DFT results

cleavage of the Si-H bond of SiH(GeH3)2-H (a cluster model of SiGe) by HF2⁻ with NH4⁺ in aqueous solution, 3 additional explicit water molecules, 1 M preassociated etchant, associative pathway / ωB97M-V/C-PCM//B3LYP-D4 (remark: this method missed its lab check; the change with temperature is unreliable) / log10(k_Eyring/s⁻¹) per bond at 80 °C with 1 mol/L pre-associated etchant: -1.9
interstitial O near the interface of SiO2 with the polar 4H-SiC faces, (0001) and (000-1), SiO2/4H-SiC(000-1) C-face interface 2, 0.6 Å into the amorphous SiO2, neighbours 2 Si at q = 0 and 2 Si at q = -2 / DFT (r2SCAN) (remark: one site in one model; includes a wider rearrangement of the stack; its rebonding leaves an atom further out short of a bond; the defect moves or rebonds away from this site; not converged with the cell's size; the same calculation in HSE06 missed its lab check) / (0/-2) charge transition level above the VBM of 4H-SiC: 2.27 eV
amorphous InGaZnO4 (cooled at 3 K/ps), Ga atom (neighbours O at 1.85, 1.88 and 1.92 Å; H at 1.93 Å; nearest metal Ga at 2.59 Å; 1.86 Å from the defect) with the most spin in its sphere at an O vacancy holding one H (charge 0; as H on metal; the missing O was bonded to 3 Ga; nearest metals Ga at 1.7 Å, Ga at 1.9 Å, Ga at 2.2 Å, Ga at 3.0 Å and Zn at 3.4 Å) / DFT (r2SCAN) (remark: not checked against measurements; a learned potential made the glass; this method's Ga and In couplings were 30 to 70% too small in two measured radicals; the isotropic part lacks core polarization; this form is never the stable one in HSE06) / ⁶⁹Ga isotropic hyperfine coupling constant: 1384 MHz / principal ⁶⁹Ga hyperfine coupling constant of smallest magnitude: 1332 MHz / ⁶⁹Ga hyperfine coupling Ayy (intermediate-magnitude principal value): 1334 MHz / principal ⁶⁹Ga hyperfine coupling constant of largest magnitude: 1487 MHz
perovskite BaZrO3 with 1 Y_Zr and 1 Ta_Zr substitutions in 8 formula units, lowest in energy of the arrangements tried, relaxed to σij = 0, P4/m space group / r2SCAN+rVV10 (remark: not checked against measurements) / average length of the bonds to yttrium: 2.210 Å / minimum first-shell bond length R_min of Y: 2.190 Å / ECN of Y: 6 / maximum Y displacement from the ideal position: 0.00 Å / maximum O displacement from the ideal position: 0.30 Å
amorphous In-Zn oxide (In:Zn = 1:3), Zn atom (bonded to 4 O; 3.34 Å from the defect) at interstitial H (charge -1; as a hydroxyl; nearest metals Zn at 2.5 Å, In at 2.5 Å, Zn at 2.6 Å, In at 2.7 Å and Zn at 2.7 Å) / LAK on r2SCAN geometries (remark: such values missed their lab check; a learned potential made the glass; it may ionize in a larger cell; metals trap two of the electrons, and in HSE06 such forms are almost never as stable as charge +1) / ⁶⁷Zn quadrupole coupling constant (C_Q): 37.1 MHz
δ-ZnCl2(100), reaction Zn* + SMe2(g) → Zn(SMe2)* at a top Zn atom (originally bonded to 4 Cl), 1.82 nm² cell / rev-vdW-DF2//r2SCAN+rVV10 (remark: not checked against measurements) / energy change on ligand uptake: -0.66 eV
amorphous Ga-Zn oxide (Ga:Zn = 1:1), nearest metal to an H on metal at an O vacancy holding two H (charge +2) / DFT (r2SCAN) (remark: such values missed their lab check; a learned potential made the glass; some sites include a lasting rearrangement of the glass) / ⁷¹Ga QCC magnitude (C_Q), avg. of 7 sites where the metal is Ga: 16.5 MHz / ⁷¹Ga QCC magnitude (C_Q), min. of 7 sites where the metal is Ga: 10.2 MHz / upper end of the range of unsigned ⁷¹Ga quadrupole couplings C_Q at 7 such gallium sites: 26.2 MHz / site-to-site variation (1σ) in the magnitude of the ⁷¹Ga nuclear quadrupole coupling constant C_Q among 7 gallium sites: 5.5 MHz
bare ZrO2(001) (monoclinic, rearranged, 0.9 HCl adsorbed per nm²), surface unit cell of 1.07 nm² / r2SCAN+rVV10 / average Bader charge, before surface modification, on surface Zr atoms that receive 1 added Cl: 2.62 e / mean atoms-in-molecules (AIM) Bader charge after the modification for surface Zr having 1 added Cl in its coordination shell: 2.64 e / pre-modification average Zr–O back-bond distance (bonds that remain unbroken) at surface Zr sites that bind 1 added Cl: 2.099 Å / mean bond distance from surface Zr carrying 1 added Cl to its back-bonded O neighbours, intact bonds, after modification: 2.138 Å
zirconium carbide (ZrC) (space group Fm-3m), Rh dissolved, chemical potentials bounded by the elemental phases or spontaneous vacancy formation, competing compounds not considered / optB86b-vdW on r2SCAN geometries (remark: the same calculation in r2SCAN missed its lab check; this route is in doubt) / equilibrium activation energy for diffusion by the Zr vacancy mechanism, relative to its most stable site (Zr-rich limit): 11.55 eV / equilibrium activation energy for diffusion by the Zr vacancy mechanism, relative to its most stable site (C-rich limit): 9.85 eV
Ru(PhEt)(chd) adsorbed on Ru(10-15) precovered with 1.2 PhEt per nm², 1.69 nm² cell, PhEt: ethylbenzene, chd: 1,3-cyclohexadiene / RPBE//rev-vdW-DF2 (remark: the same calculation in rev-vdW-DF2 missed its lab check on clean surfaces; an adsorbate's ring lies on the surface, and has nearly left its metal) / chemisorption or physisorption energy (negative if bound): -1.57 eV
amorphous Ga-Zn mixed oxide with a molar Ga-to-Zn ratio of 1:2, Zn atom (neighbours O at 1.97 and 1.97 Å; H at 1.62 Å; nearest metal Ga at 2.74 Å; 1.22 Å from the defect) at an O vacancy holding one H (charge 0; as H on metal; the missing O was bonded to 1 Ga and 2 Zn; nearest metals Zn at 1.2 Å, Ga at 1.7 Å, Zn at 2.5 Å, Zn at 3.3 Å and Ga at 3.4 Å) / HSE06 on r2SCAN geometries (remark: a learned potential made the glass; it may ionize in a larger cell; this form is never the stable one in HSE06) / atomic s spin population ρs in the PAW sphere: 0.012 electrons / spin-up minus spin-down p occupancy of the atom's PAW sphere: 0.053 electrons / d-orbital spin population in the atom's PAW sphere: 0.015 electrons
Pd diffusing along the Ir(111)/TiN(111) CSL interface (Ti termination), 16:13 coincidence cell, rotation angle 13.9°, TiN strained by 0.8% and 0.8% / DFT (r2SCAN) (remark: this method missed its lab check; an idealized interface; metastable, as the host can rebuild around the defect) / Q along [-101] (formation + migration): 3.71 eV / Q along [1-21] (formation + migration): 3.71 eV / activation energy difference relative to bulk diffusion, along the easiest direction: -0.46 eV / Ea,gb(min) − Ea,bulk + ΔE_seg: -0.71 eV
uncovered (100) face of Si0.5Ge0.5, reconstructed into asymmetric dimers with primitive (2×2) periodicity, As atom (bonded to 3 H, and to Si of the surface) of intact adsorbed AsH3, 0.82 nm⁻² coverage / PBEsol ΔSCF on r2SCAN+rVV10 geometries (remark: not checked against measurements; one random arrangement of the alloy; at best metastable, as a reacted form is lower) / As 3d5/2 core-level shift with respect to As bound to 3 H atoms in gaseous AsH3: -0.66 eV
clean Si(001)-2×1, band of the wag of SiH2 bonded to Cl and Ge (one mode per cell) at the reacting site after the step SiH3Cl(g) → SiH2Cl* + H* (at the two atoms of one dimer (bare Si and bare Ge)), 2.4 nm² cell / r2SCAN+rVV10 (remark: the product may have lower forms) / harmonic frequency: 784 cm-1 / harmonic wavenumber ν̃ of the deuterated analogue (D instead of H): 586 cm-1
the reaction Al(CH3)2Cl* → Al(CH3)2* + Cl* on Al-terminated Al3Ti(110) precovered with 8.6 CH3 per nm², 1.4 nm² cell / rev-vdW-DF2 (remark: the layer has a lower arrangement that the search missed; the saddle has no imaginary mode on a rigid slab; the surface itself rearranges; the layer rearranges into a lower form than its reference; the layer is metastable; a reactant or product has no intact minimum) / Al-Cl bond length in the transition state (breaking bond): 3.19 Å
2H-WS2 (space group P6_3/mmc), C–C complex (C_S–C_S), 2H polytype, at the measured lattice, charge 0, D3h symmetry, atom: the other of the defect's two C, with 1 C and 3 W as neighbours / DFT (r2SCAN) / largest eigenvalue of the on-site force-constant matrix (all other atoms held fixed): 21.2 eV/Å² / second-largest eigenvalue of the single-atom Hessian (all other atoms frozen): 20.8 eV/Å² / smallest eigenvalue of the on-site force-constant matrix with all other atoms held fixed: 16.4 eV/Å²
quartz-type GeO2, Ag-for-Ge substitution, under the most favourable growth conditions for the dopant, Δμ_Ag = 0 eV and Δμ_Ge = -3.08 eV relative to the elemental phases / r2SCAN with HSE06 band edges (remark: not converged with the cell's size; not checked against measurements) / defect formation energy of the +3 charge state for EF at the valence band edge: 0.18 eV / defect formation energy of the +2 charge state for EF at the valence band edge: 1.84 eV
H-covered diamond(111), neutral N atom on C's site, 0.88 nm² surface cell / r2SCAN+rVV10 (remark: a carrier lies partly on the slab's underside; includes a rearrangement of the surface) / mean length of the N atom's bonds to the host (in the second atomic layer): 1.47 Å / mean length of the N atom's bonds to the host (in the third atomic layer): 1.48 Å
the gas-phase reaction HfCl3(NHiPr) → HfCl3(NH2) + propene / ωB97M-V//PBE0-D3(BJ) (remark: not checked against measurements) / Gibbs energy change on reaction at 298 K and 1 bar: 18 kJ mol⁻¹ / Gibbs energy change on reaction at 500 K and 1 bar: -22 kJ mol⁻¹
In-Ga-Zn oxide (amorphous, 1:3:2 metal atomic ratio), O atom (bonded to 2 Ga and 2 Zn; 2.98 Å from the defect) at an O vacancy holding one H (charge -1; as H on metal; the missing O was bonded to 2 Ga and 1 Zn; nearest metals Ga at 1.5 Å, Ga at 1.6 Å, Zn at 2.0 Å, Ga at 3.5 Å and Zn at 3.5 Å) / DFT (r2SCAN) (remark: not checked against measurements; a learned potential made the glass; metals trap two of the electrons, and in HSE06 such forms are almost never as stable as charge +1; without the cell's charged background, about 0.2 eV higher per unit of positive charge; with the core hole its sign may differ) / initial-state contribution to the O 1s binding energy shift from the average over O atoms in the defect-free film: 0.61 eV / initial-state ΔBE(O 1s) vs. the same atom without the defect: -0.02 eV
gas-phase dissociative electron attachment e⁻ + Co(acac)(C2H4) → Co(C2H4) + acac⁻, acac: acetylacetonato / ωB97M-V//ωB97X-D3(BJ) (remark: not checked against measurements; a ground state's spin is unsure; spin-contaminated) / 0 K thermochemical threshold energy: 1.97 eV
CHOH(ads) → COH(ads) + H(ads) on C54-TiSi2(131) (Si/Ti termination, a < b < c) / RPBE//rev-vdW-DF2 / Ea from the adsorbed reactant: 0.91 eV
reactant complex of the gas-phase silylation Hf(N(CH3)2)3Cp + SiH4 → Hf(N(CH3)2)2(SiH3)Cp + HN(CH3)2, S = 0 / ωB97X-D3(BJ) / hydrogen–nitrogen distance for the bond that the reaction forms: 2.74 Å / hydrogen-nitrogen bond order from Mayer analysis for the bond that the reaction forms: 0.00
c-In2O3, Zr–O complex (Zr_In–O_i), charge 0, spin 1/2, on the In site with 6 O at a mean 2.19 Å, about C1 symmetry, nucleus: In with 6 O at 2.09 to 2.22 Å, 3.8 Å from the atom with the most spin / PBEsol on HSE06 geometries (remark: this charge is never the stable one; the isotropic part lacks core polarization) / isotropic part of the ¹¹⁵In hyperfine interaction: -37.2 MHz / b(¹¹⁵In) (A∥ = a + 2b): 3.35 MHz